First-principles data

Crystal  Symmetry  Case  Functional  Result
Zr3GeO8  I-42m  Ti_Ge defect, on 1 of 4 sublattice sites  HISS  computed widest gap near the Fermi level 6.316 eV; computed gap between filled and empty levels 6.316 eV
IrSnSe  P21/c  -  LAK  computed widest gap near the Fermi level 0.676 eV; computed gap between filled and empty levels 0.676 eV
In3GaSe2S2  P3m1  neutral V_In defect (site 2 of 6), calculated in a cell of 48 atoms  HSE06+D3(BJ)  computed widest gap near the Fermi level 0.892 eV; computed gap between filled and empty levels 0.000 eV; largest spin moment on one atom 0.254 μB
Sr4Al6O12S  I-43m  Sn substituting for Al, 1 in 12  HSE  computed widest gap near the Fermi level 2.703 eV; computed gap between filled and empty levels 0.855 eV; net spin moment of the cell 1 μB; largest spin moment on one atom 0.132 μB